Simulation summary

Compound & Symmetry & Case & Functional & Remark & Result \\
\hline
(100)-oriented Y$_{3}$BiTe$_{2}$ surface & C2/m & 12.3 Å thick film & r²SCAN & - & mean density of states in a window of roughly ±0.2 eV centred on E$_{F}$ 0.514 states/eV per atom \\
(110)-oriented Mn$_{2}$CoAl surface & P4mm & 6.0 Å thick film & HSE06 & doubtful: it includes the strain energy of another functional's geometry & surface energy 1.29 J m-2 \\
Ta$_{4}$WTe$_{10}$ & Cm & neutral vacant Te site (VTe) (site 2 of 10), supercell size: 45 atoms & mBEEF & - & mean density of states in a window of roughly ±0.4 eV centred on E$_{F}$ 0.522 states/eV per atom \\
Y$_{2}$VRh$_{3}$ & R-3m & - & LDA & - & calculated bandgap 0.00 eV \\
Fe7Co2 & P-3m1 & - & optPBE-vdW & - & calculated bandgap 0.00 eV \\
Lu2Pt & Pnma & (010) surface, 6.9 Å film & r²SCAN & - & mean nearest-neighbour distance 2.732 Å; z$_{max}$ − z$_{min}$ of the slab's atomic positions 4.966 Å; closest atom–atom distance 2.651 Å \\
L12 Fe$_{3}$Ni & - & - & r²SCAN & - & magnetic moment per atom 2.17 μB per atom \\
ScNi$_{2}$Zn & P4/mmm & - & r²SCAN & - & E$_{f}$ -0.37 eV/atom \\
Pd$_{3}$InSn$_{2}$ & Cmcm & - & r²SCAN & - & mean density of states in a window of roughly ±0.4 eV centred on E$_{F}$ 0.435 states/eV per atom \\
HfGeO$_{4}$ & P-42$_{1}$m & - & rSCAN & - & calculated bandgap 3.21 eV \\
ilmenite LiNbO$_{3}$ & - & vanadium dopant on a Nb site, 1 out of 8 & HSE06 & - & length of lattice vector a 5.162 Å; unit-cell parameter c 14.29 Å; average of the 6 shortest interatomic distances from the doping site 1.908 Å; change in average atomic volume -1.387 % \\
(110)-oriented HfPdAgIn surface & F-43m & 4.7 Å thick film & HSE06 & doubtful: it includes the strain energy of another functional's geometry & surface energy 1.21 J m-2 \\